We ran PET-OMat-S (machine-learned potential) on Cu2V2O7 [C2/m] and found that its shear modulus (Hill average) is 17.55 GPa, its Young's modulus (Hill average) is 44.58 GPa, its Poisson's ratio (Hill average) is 0.270, its longitudinal speed of sound in a polycrystal is 4.027 km/s, its transverse speed of sound in a polycrystal is 2.259 km/s and its elastic Debye temperature is 303.7 K.

When PbCaZr2O6 [P4/mmm, tetragonal] is calculated with DFT (PBE), the mean electron mass is 0.66 m_e.

We ran GFN1-xTB (tight binding) on C2GeSi [C2/m] (at 1.5 GPa) and found that its density of states within about 0.2 eV of the Fermi level is 0.200 states/eV per atom.

When hexagonal close-packed Os (at 7.5 GPa) is calculated with DFT-LDA, the density of states within about 0.2 eV of the Fermi level is 0.580 states/eV per atom and the mean Fermi velocity is 8.129 10⁵ m/s.

We ran HSE06@PBE on ordered Sn0.25Si0.75O2 [C2/m, monoclinic] and found that its calculated band gap is 5.4 eV.

When MnFePd6 [P4/mmm] (-0.75% biaxial strain in the (001) plane) is calculated with RPBE, the density of states within about 0.2 eV of the Fermi level is 0.676 states/eV per atom, the spin polarisation near the Fermi level is -22.67 % and the largest spin moment on one atom is 4.015 μB.

We ran DFT (PBE) on Pt2RuNiGe4 [Pm, monoclinic] (at 1.5 GPa) and found that its volume is 16 Å³/atom.

When Ga5AlN5P [P3m1, trigonal] (+3% (0001) biaxial strain) is calculated with PBE+D3, the volume is 13 Å³/atom.